According to HSE06, the (11$\bar{2}$0) surface plane of rhombohedral KCd$_2$Zn$_2$As$_3$ (R$\bar{3}$m, No. 166) (8.4 Å film) has a surface energy per unit area of 0.42 J/m².
At the PBEsol level, the (110) surface plane of cubic MgYNiCu (F$\bar{4}$3m, No. 216) (6.9 Å film) shows a surface energy per unit area of 1.20 J/m².
According to r2SCAN, the (11$\bar{2}$0) surface plane of rhombohedral Co$_6$Pd (R$\bar{3}$m, No. 166) (6.3 Å film) has a surface energy per unit area of 2.23 J/m².
At the WC level, the (11-20) surface of ScSH (P-6m2) (3.5 Å film) shows a surface energy per unit area of 1.06 J/m².
According to r²SCAN+D3(BJ)-ATM, the (100) surface plane of tetragonal CaYSe$_2$F (P4/nmm, No. 129) (5.9 Å film) (remark: doubtful: the cell's symmetry or starting geometry may have kept it from a lower structure) has a surface energy per unit area of 1.03 J/m².
According to SevenNet-l3i5 (machine-learned potential), the (001) surface of CsAlSe2 (C2/c) (11.1 Å film) has a surface energy per unit area of 0.36 J/m².
According to r2SCAN, the (010) surface plane of monoclinic IrSb$_2$ (P2$_1$/c, No. 14) (9.8 Å film) has a surface energy per unit area of 1.18 J/m².
According to PBEsol, the (110) surface plane of tetragonal PdNi$_3$ (P4/mmm, No. 123) (5.5 Å film) has a surface energy per unit area of 2.26 J/m².
At the r²SCAN+SOC level, the (101) surface plane of tetragonal V$_8$Mo (I4/mmm, No. 139) (11.3 Å film) (remark: doubtful: it includes the strain energy of another functional's geometry) shows a surface energy per unit area of 2.79 J/m².
According to AM05, the (001) surface plane of monoclinic La$_3$NPSb (P2$_1$/m, No. 11) (9.2 Å film) (remark: doubtful: it includes the strain energy of another functional's geometry) has a surface energy per unit area of 0.69 J/m².
According to PBEsol, the (101) surface plane of tetragonal FeRh$_5$Pt$_4$ (P4/mmm, No. 123) (10.7 Å film) (remark: not the ground state) has a surface energy per unit area of 2.55 J/m².
At the HSE06 level, the (001) surface of CdHfF6 (Fm-3m) (8.4 Å film) shows a surface energy per unit area of 0.27 J/m².
At the LDA level, the (100) surface of Pd8AgZn2 (C2/m) (19.6 Å film) (remark: doubtful: it includes the strain energy of another functional's geometry) shows a surface energy per unit area of 2.22 J/m².
At the r2SCAN level, the (10$\bar{1}$0) surface plane of trigonal Ba$_2$MgSn$_6$ (P$\bar{3}$m1, No. 164) (18.0 Å film) shows a surface energy per unit area of 0.39 J/m².
At the r2SCAN level, the (11$\bar{2}$0) surface plane of hexagonal Hf$_4$ZnInC$_2$ (P$\bar{6}$m2, No. 187) (4.9 Å film) shows a surface energy per unit area of 2.26 J/m².
At the PBEsol level, the (110) surface plane of tetragonal RbAgC$_2$ (P4/mmm, No. 123) (15.8 Å film) shows a surface energy per unit area of 0.14 J/m².